3C-SiC, Sb substitutional on Si, charge +1, no free-carrier scattering, 1e20 defects/cm³
functional: HSE06 (partly with r²SCAN force constants) + T-matrix and Boltzmann transport
remark: the same calculation in r2SCAN missed its lab check on dopants that give free carriers; the defect's scattering is probably a little low; may not be converged in the phonon mesh; from a small supercell, whose images affect the defect strongly
reduction of the lattice thermal conductivity at 300 K: 61 %
added thermal resistivity at 300 K: 2.9 m K/kW